Q: What does MACE-MPA-0 (machine-learned potential) give for Fe<sub>7</sub>Co in P2/m, no. 10 (uniaxial strain ∥ [010]: -2%)?
A: The ΔE vs. the undeformed cell is 3.946 meV/atom and the uniaxial stress (tension positive) is -5.243 GPa.

Q: What does MACE-MPA-0 (machine-learned potential) give for MoFe<sub>2</sub>Al in I4/mmm, no. 139 ((001) biaxial strain, ε = +1.5%) (remark: doubtful)?
A: The ΔE vs. the undeformed cell is 4.348 meV/atom and the ⟨σ<sub>∥</sub>⟩ (tension positive) is 3.695 GPa.

Task: estimate the PBE+D3(BJ) result for In8Te3Se3S2 in P3m1 (-1.2% uniaxial strain along [1-100]).
Answer: ΔE vs. the undeformed cell 0.712 meV/atom and uniaxial stress (tension positive) -0.604 GPa

Task: estimate the EAM (force field) result for Fe<sub>2</sub>CoNi in P4/mmm, no. 123 (shear strain of +4.5% between the [001] and [100] directions).
Answer: ΔE vs. the undeformed cell 8.471 meV/atom and shearing stress 5.248 GPa